CoPtGa2 (space group P4/mmm) by DFT (r2SCAN) -> wavelength (dip in reflectance) 560 nm, reflectance (dip in reflectance) 42 %
Ca2CoPt3Ge4 (space group P-4m2) by DFT (r2SCAN) -> sizes of spin moments (with spin-orbit coupling, Co) 1.43 μB
KTlCuBr6 (space group P1) by r2SCAN+rVV10 shifted to the HSE06 gap -> calculated onset above band gap 0.14 eV, onset of direct absorption at 10 per μm 3.26 eV, direct absorption at 589 nm 0.00 per μm, efficiency of an ideal solar cell 0.5 μm thick by direct absorption 13.7 %
Mo3S3I (space group R-3) by DFT (r2SCAN) -> quadrupole coupling size (S) 5.31 MHz, highest NQR line (S) 2.81 MHz, field gradient Vzz (I) 20.4 ×10²¹ V/m², field gradient's asymmetry (I) 0.00, quadrupole coupling size (I) 339 MHz, highest NQR line (I) 102 MHz
NaSrMnBr5 (space group C2/c) by hybrid DFT (HSE06) -> calculated band gap 4.91 eV
Ni(PF6)2 (space group P-1) by r2SCAN+U+rVV10 shifted to the HSE06 gap -> refractive index at long wavelengths 1.44, electronic permittivity 2.08, refractive index at 589 nm 1.45, birefringence at long wavelengths 0.002, birefringence at 589 nm 0.002, Abbe number 110
Cs3Tl2PuO6 (space group C2/m) by DFT (r2SCAN) -> site moments (Pu) 1.15 μB
Rb2As3 (space group Fmmm) by hybrid DFT (HSE06) -> calculated band gap 0.94 eV
NbPt4 (space group Imma) by DFT (r2SCAN) -> states at Fermi level with spin-orbit coupling 0.39 per eV per atom, cohesive energy with spin-orbit coupling 5.91 eV/atom
Ba6Au3Sb (space group P21/m) by DFT (r2SCAN) -> field gradient Vzz (Sb) -4.67 ×10²¹ V/m², field gradient's asymmetry (Sb) 0.36, quadrupole coupling size (Sb) 61.3 MHz, highest NQR line (Sb) 18.0 MHz
DyRh2B2C (space group I4/mmm) by DFT (r2SCAN) -> permittivity at 633 nm (ε1) 2.9, permittivity at 633 nm (ε2) 18
PdInTe4 (space group C2/m) by r2SCAN+rVV10 -> band centre from the Fermi level (filled shells, Te 5s) -11.36 eV, electrons per atom (filled shells, Te 5p) 4.1, band centre from the Fermi level (filled shells, Te 5p) -3.05 eV
Tm2Co3Ga9 (space group Cmcm) by DFT (r2SCAN) -> elastic constant (C44) 84.0 GPa, elastic constant (C55) 77.9 GPa, elastic constant (C66) 67.8 GPa
La6In2CO (space group Fm-3m) by DFT (r2SCAN) -> nearest neighbours (La–C) 2.57 Å, nearest neighbours (La–O) 2.60 Å, nearest neighbours (La–In) 3.66 Å
KNiPaO4 (space group Imma) by r2SCAN+U -> electrons per atom (filled shells, K 3p) 5.9, band centre from the valence band top (filled shells, K 3p) -11.16 eV, electrons per atom (filled shells, Ni 3d) 8.2, band centre from the valence band top (filled shells, Ni 3d) -3.03 eV, electrons per atom (filled shells, Pa 6d) 1.6, band centre from the valence band top (filled shells, Pa 6d) -3.25 eV
Fr5RbH6 (space group C2/m) by r2SCAN+rVV10 -> calculated band gap 2.26 eV
NaCuPuS3 (space group Cmcm) by DFT (r2SCAN) -> electrons per atom (filled shells, Cu 3d) 9.6, band centre from the valence band top (filled shells, Cu 3d) -2.32 eV, electrons per atom (filled shells, Pu 6d) 2.5, electrons per atom (filled shells, Pu 5f) 5.1, band centre from the valence band top (filled shells, Pu 5f) -1.49 eV, electrons per atom (filled shells, S 3p) 4.6
Sc2ZrCoCu2Al3 (space group Amm2) by DFT (r2SCAN) -> formation energy -0.47 eV per atom
Ca2NiPtSn4 (space group Amm2) by DFT (r2SCAN) -> states at the Fermi level 0.32 per eV per atom
Rb2Bi2PaS6 (space group C2/m) by r2SCAN+rVV10 -> electron mass (at 2° from a) 0.72 m_e, electron mass (along b) 1.1 m_e, electron mass (at 2° from the normal to the ab plane) 29 m_e
Y4Fe2Ga5 (space group P2/m) by DFT (r2SCAN) -> formation energy -0.39 eV per atom
ZnCoF6 (space group R-3) by r2SCAN+U -> mean spins with what they induce (Co) 1 μB
KCeTe4 (space group P4/nbm) by hybrid DFT (HSE06) -> calculated least direct gap 1.80 eV
K2Ni2ZrS4 (space group P-1) by DFT (r2SCAN) -> distance to the next valence band of its spin 0.30 eV